{"formula": "monoclinic MgNaBO3", "sg": "C2/c, #15", "xc": "DFT-HSE06", "calculated minimum direct energy gap [eV]": 5.70}
{"formula": "BaCa2(AsO4)2", "sg": "R-3", "xc": "DFT-HSE06", "calculated minimum direct energy gap [eV]": 6.10}
{"formula": "tetragonal thallium gallium ditelluride (TlGaTe2)", "sg": "I4/mcm, #140", "xc": "r2SCAN+rVV10", "calculated minimum direct energy gap [eV]": 0.75}
{"formula": "tetragonal Ga5AgSe4S4", "sg": "P-4, #81", "xc": "DFT-HSE06", "calculated minimum direct energy gap [eV]": 2.09, "bandgap calculated with spin–orbit coupling (SOC) [eV]": 2.00}
{"formula": "thulium gallium garnet (Ga5Tm3O12)", "xc": "HSE06+D3", "remark": "4f levels left out", "calculated minimum direct energy gap [eV]": 5.49, "bandgap calculated with spin–orbit coupling (SOC) [eV]": 5.48}
{"formula": "SnIr2O6", "sg": "P-31m", "xc": "DFT-HSE06", "calculated minimum direct energy gap [eV]": 0.15}
{"formula": "tetragonal osmium sesquisilicide (Os2Si3)", "sg": "P-4c2, #116", "observed": "Os2Si3 (Pbcn): band gap = 2.3 eV (direct, approximate); Os2Si3 (Ru2Si3 type, orthorhombic, Pbcn): band gap = 2.3 eV (300 K, direct)", "xc": "DFT-HSE06", "calculated minimum direct energy gap [eV]": 1.38, "bandgap calculated with spin–orbit coupling (SOC) [eV]": 1.20}
{"formula": "Ta3SeI7", "sg": "P63mc", "xc": "HSE06+D3", "calculated minimum direct energy gap [eV]": 1.25, "bandgap calculated with spin–orbit coupling (SOC) [eV]": 1.18, "ρ [g cm⁻³]": 7.89, "formation energy with respect to competing phases [meV/atom]": -43}